Calculated properties

| Crystal | Space group | Case | Theory | Remark | ΔE_f [eV] |
|---|---|---|---|---|---|
| In4Ga2P3As3 | Cm | point defect P_Ga[0] (next to 1 As and 3 P), 36-atom cell, from the pure elements | PET-OMat-S (machine-learned potential) | - | 2.12 |
| GaIn3N4 | P-43m | neutral In vacancy, 32-atom cell, from the pure elements | r²SCAN | - | 6.16 |
| Si2CO6 | C2 | point defect Si_C[0], 36-atom cell, from the pure elements | GGA-PBEsol | - | -5.12 |
| VWMoSi6 | Fmm2 | neutral W-on-Si antisite (next to 3 Mo, 5 Si, 1 V and 1 W), 27-atom cell, from the pure elements | PET-OMat-S (machine-learned potential) | - | 2.52 |
| yttrium scandate | P-1 | point defect Vac_Y[0], 30-atom cell, from the pure elements | GGA-PBEsol | doubtful: it relaxed to a cell whose proportions differ from the given one's by over 8% | 12.22 |
| CoNi2Si6 | P-3m1 | neutral Co-on-Si antisite (next to 3 Co, 1 Ni and 6 Si), 36-atom cell, from the pure elements | PET-OMat-S (machine-learned potential) | - | 0.82 |
| Pt3PdGeSi3 | Pm | point defect Pt_Pd[0], 32-atom cell, from the pure elements | GGA-PBEsol | - | -0.15 |
| tungsten | - | point defect W_i[0], 32-atom cell, from the pure elements | GFN1-xTB (tight binding) | - | 12.91 |
| LiCu3 | Fmmm | point defect Vac_Cu[0] (site 2 of 2), under -0.5% of biaxial strain in the (110) plane, 32-atom cell, Cu-rich | RPBE | - | 1.05 |
| BiSb3Se6 | - | point defect Bi_Sb[0] (site 1 of 3) in a sheet, 20-atom cell, from the pure elements | r²SCAN | doubtful: it includes the strain energy of another functional's geometry | -0.39 |
| WAl5 | P6_322 | point defect Vac_W[0], 36-atom cell, Al-rich | revPBE | doubtful: it includes the strain energy of another functional's geometry | 1.71 |
| hexagonal close-packed rhenium | - | point defect Re_i[0], 48-atom cell, from the pure elements | r²SCAN | doubtful | 6.63 |
| Mg4SeTe3 | Cm | point defect Cu_i[0], 32-atom cell, from the pure elements | SCAN | doubtful: it includes the strain energy of another functional's geometry | 2.20 |
| Mo3WS8 | Imm2 | neutral S vacancy (site 2 of 4), 24-atom cell, from the pure elements | r2SCAN+D3(BJ) | - | 3.40 |
| WMoTe4 | P-6m2 | point defect W_Mo[0], 24-atom cell, from the pure elements | SevenNet-l3i5 (machine-learned potential) | doubtful: it includes the strain energy of another functional's geometry | 0.59 |
| ZnF2 | Pbcn | neutral Zn vacancy, 24-atom cell, F-rich | GGA-PBEsol | - | 0.71 |
| NbMoPd2Si2 | Pmn21 | neutral Si-on-Nb antisite, 24-atom cell, from the pure elements | GGA-PBE | - | 2.43 |
| Ti2HfMoC4 | P2/m | point defect Vac_C[0] (next to 1 Hf, 2 Mo and 3 Ti), 32-atom cell, from the pure elements | GGA-PBEsol | doubtful: it includes the strain energy of another functional's geometry | -0.13 |
| LiRhAl2 | I4/mmm | point defect Al_Li[0], under +2% of biaxial strain in the (001) plane, 32-atom cell, from the pure elements | r²SCAN | doubtful: it includes the strain energy of another functional's geometry | 0.73 |
| tin carbide | P6_3mc | point defect Sn_i[0], 36-atom cell, Sn-rich | PBE+D3 | doubtful: it includes the strain energy of another functional's geometry | 7.31 |
| barium aluminum niobate | P4/mmm | point defect Vac_O[0] (next to 1 Al and 1 Nb), 30-atom cell, from the pure elements | GGA-PBEsol | doubtful: it includes the strain energy of another functional's geometry | 5.22 |
| GaAlN2 | Cm | point defect Al_i[0], 36-atom cell, from the pure elements | DFT-LDA | doubtful: it includes the strain energy of another functional's geometry | 6.91 |
| MgCdSe2 | I-42d | point defect Cd_Mg[0], 32-atom cell, from the pure elements | GGA-PBE | doubtful: it includes the strain energy of another functional's geometry | 1.33 |
| zinc tin nitride | R3m | point defect Vac_Zn[0], 28-atom cell, from the pure elements | DFT-LDA | doubtful: it includes the strain energy of another functional's geometry | 4.92 |
| half-Heusler ZrPdSn | - | point defect Pd_i[0], 24-atom cell, from the pure elements | LAK | doubtful: it includes the strain energy of another functional's geometry | 0.67 |
| Cd8S7Se | Cmmm | point defect Vac_S[0] (site 2 of 3), 32-atom cell, from the pure elements | DFT-LDA | doubtful: it includes the strain energy of another functional's geometry | 2.09 |
| In3GaP2As2 | Amm2 | neutral As vacancy (next to 4 In), 32-atom cell, from the pure elements | GGA-PBEsol | - | 1.95 |
| tetragonal hafnium oxide | - | point defect Vac_Hf[0], under +1% of biaxial strain in the (001) plane, 24-atom cell, Hf-rich | MACE-MPA-0 (machine-learned potential) | - | 15.99 |
| manganese phosphide | Pnma | point defect P_Mn[0], 32-atom cell, P-rich | GGA-PBEsol | - | 1.48 |
| CaBe2Ge2 | P4/nmm | point defect Vac_Ge[0] (4-fold site), 30-atom cell, from the pure elements | DFT-LDA | doubtful: it includes the strain energy of another functional's geometry | 1.34 |
| Ag2TaNbO6 | R-3 | point defect Ta_Nb[0], 40-atom cell, from the pure elements | GGA-PBEsol | - | -0.61 |
| rhombohedral antimony selenide | R-3m | point defect Cu_i[0], 35-atom cell, Sb-rich | PBE+D3(BJ) | doubtful | 1.04 |